Q: What does r2SCAN give for CaRu$_{2}$BSn$_{2}$ (space group P4/mmm)?
A: The density of states within about 0.4 eV of the Fermi level is 0.324 states/eV per atom.

Q: What does AM05 give for CuCa$_{2}$O$_{3}$ (space group Immm)?
A: The density of states within about 0.4 eV of the Fermi level is 0.126 states/eV per atom.

Q: What does PBEsol give for Sb on the Mn site in SnCo$_{2}$Mn (space group Fm-3m) (sublattice concentration 1/8)?
A: The density of states within about 0.4 eV of the Fermi level is 0.423 states/eV per atom, the spin polarisation near the Fermi level is 37.02 %, the net spin moment of the cell is 38.06 μB and the largest spin moment on one atom is 3.277 μB.

Task: estimate the r2SCAN+D3(BJ)-ATM result for Cl on the F site in SnNa$_{2}$F$_{6}$ (space group P-31m) (sublattice concentration 1/36) (remark: doubtful: the cell isn't fully relaxed).
Answer: substitution energy 2.47 eV

Task: estimate the PBEsol result for AuCuO$_{2}$ (space group P6$_{3}$/mmc) (remark: doubtful).
Answer: lowest optical phonon at the zone centre (negative if imaginary) 51.52 cm⁻¹

Task: estimate the MACE-MPA-0+D3(BJ) (machine-learned potential) result for the (100) facet of PtTiO$_{4}$ (space group I4$_{1}$md) (9.7 Å thin film).
Answer: surface energy 1.29 J/m2

Q: What does N12 give for the (001) surface of Zn4Ga5Al2 (space group C2/m) (12.1 Å film)?
A: The density of states within about 0.2 eV of the Fermi level is 0.377 states/eV per atom.

Q: What does optB88-vdW give for the (11-20) facet of CuCoRhIr (space group P3m1) (5.3 Å thin film) (remark: doubtful: it includes the strain energy of another functional's geometry)?
A: The surface energy is 2.87 J/m2.

Task: estimate the HSE12 result for the (11-20) surface of Rh3Cu (space group P-6m2) (6.7 Å film) (remark: doubtful: it includes the strain energy of another functional's geometry).
Answer: surface energy 2.18 J/m2

Task: estimate the PBEsol+DMFT result for TiVO4 (space group Pmma).
Answer: largest lasting moment of a d shell in the paramagnet 0.934 μB, largest instantaneous moment of a d shell 1.552 μB and mass enhancement of the quasiparticles 4.935

Q: What does PBEsol give for Na substituting for Ge in Gd2GeO5 (space group P21/c) (1 in 4)?
A: The calculated widest gap near the Fermi level is 2.188 eV and the calculated gap between filled and empty levels is 0.570 eV.

Task: estimate the r2SCAN+rVV10 result for the (100) facet of NiIrBaSi$_{2}$ (space group I-4m2) (6.0 Å thin film).
Answer: calculated band gap 0.00 eV

Task: estimate the r2SCAN+rVV10 result for the (100) facet of Cu$_{5}$Ni$_{4}$ (space group I4/mmm) (11.2 Å thin film).
Answer: net magnetic moment 0.23 μB/atom

Task: estimate the PET-OMat-S (machine-learned potential) result for HfZr3TiN5 (space group I4mm).
Answer: bulk modulus 241 GPa

Task: estimate the r2SCAN result for Pd on the Al site in NiAs-type AlP (space group P6$_{3}$/mmc) (sublattice concentration 1/24).
Answer: substitution energy 0.68 eV

Task: estimate the HSE06 result for a neutral K interstitial in KGaCr2O8 (space group C2/m) (36-atom cell).
Answer: calculated widest gap near the Fermi level 2.414 eV, calculated gap between filled and empty levels 0.647 eV and net spin moment of the cell 1 μB

Q: What does SevenNet-l3i5 (machine-learned potential) give for In2GaP2Sb (space group Cm)?
A: The elastic Debye temperature is 261.1 K.

Q: What does HSE06 give for the (010) facet of baddeleyite-type TiO$_{2}$ (space group P2$_{1}$/c) (7.3 Å thin film)?
A: The electron affinity is 3.30 eV.
Experimentally, TiO2 (rutile, P42/mnm) has an electron affinity of 4 eV (single crystal, derived from Au barrier height, assuming effective mass 9 m0, Au Schottky barrier).

Q: What does HSE06 give for a neutral Li interstitial in PtPbAsO6 (space group P312) (27-atom cell, from the pure elements) (remark: doubtful: it includes the strain energy of another functional's geometry)?
A: The formation energy is -3.61 eV.

Q: What does HSE06 give for P on the Se site (site 2 of 2) in Pb$_{7}$S$_{4}$Se$_{3}$ (space group C2/m) (sublattice concentration 1/9)?
A: The calculated gap between filled and empty levels is 0.000 eV.

Q: What does HSE06 give for a neutral Nb-on-Ta antisite in TaNbW6 (space group Cmmm) (32-atom cell, from the pure elements) (remark: doubtful: it includes the strain energy of another functional's geometry)?
A: The formation energy is 0.12 eV.

Q: What does r2SCAN give for Te substituting for P in TiPt5P (space group P4/mmm) (1 in 4)?
A: The lattice constant a is 3.946 Å, the lattice constant c is 7.079 Å, the mean distance from the doped site to its 8 nearest neighbours is 2.616 Å and the change in volume per atom is 3.612 %.

Task: estimate the PBEsol result for MgCd$_{3}$S$_{4}$ (space group Cm).
Answer: mean electron effective mass 0.15 m_e

Task: estimate the r2SCAN result for S substituting for As in In2Ga4As3Sb3 (space group P31m) (1 in 9) (remark: doubtful).
Answer: substitution energy 0.11 eV

Task: estimate the r2SCAN result for Al$_{3}$V$_{2}$ (space group Cmcm).
Answer: density 4.228 g/cm³, mean distance to the nearest neighbour 2.546 Å, lattice constant a 2.652 Å, lattice constant b 25.29 Å, lattice constant c 4.283 Å and mean distance from Al to its 2 nearest neighbours 2.512 Å

Q: What does HSE06 give for GaAlPt$_{2}$Ag$_{2}$ (space group Pm)?
A: The calculated band gap is 0.00 eV.

Q: What does MACE-MPA-0 (machine-learned potential) give for neutral interstitial Ge in AlPt$_{3}$Ca$_{2}$Ge$_{4}$ (space group P-4m2) (vs. pure elements, 30 atoms/cell)?
A: The formation energy is 2.15 eV.

Q: What does PET-OMAD-S (machine-learned potential) give for neutral Li at an interstitial site in HfCu$_{2}$As$_{2}$ (space group P-3m1) (vs. pure elements, 30 atoms/cell)?
A: The formation energy is -0.66 eV.

Task: estimate the r2SCAN+D3(BJ)+SOC result for Si on the P site (site 3 of 3) in Al$_{2}$In$_{3}$P$_{3}$Sb$_{2}$ (space group Cm) (sublattice concentration 1/9) (remark: doubtful: it includes the strain energy of another functional's geometry).
Answer: substitution energy 1.80 eV

Q: What does sX-LDA give for Zn$_{5}$S$_{3}$Se$_{2}$ (space group Imm2)?
A: The calculated band gap is 2.64 eV.

Task: estimate the PBEsol result for the (100) facet of CuRuCaSi$_{2}$ (space group I-4m2) (11.9 Å thin film).
Answer: surface energy 1.60 J/m2

Q: What does r2SCAN give for Co on the Fe site (site 3 of 3) in Al$_{2}$Fe$_{3}$W$_{2}$ (space group R3m) (sublattice concentration 1/12) (remark: doubtful: the moment doesn't fit the electron count, so bands are partly filled on this k-mesh)?
A: The calculated gap between filled and empty levels is 0.000 eV.